DFT results

## wurtzite GaN, vacancy on the Ga sublattice, charge -2, spin 1/2, about Cs symmetry, nucleus: Ga with 4 N at 1.94 to 1.96 Å, 4.74 Å from the atom with the most spin, mean of 2 alike
DD-PBE0 on HSE06 geometries results
remark: the isotropic part lacks core polarization
Fermi contact term for ⁶⁹Ga: 4.12 MHz
axial hyperfine coupling constant b of ⁶⁹Ga (with A∥ = a + 2b): 1.98 MHz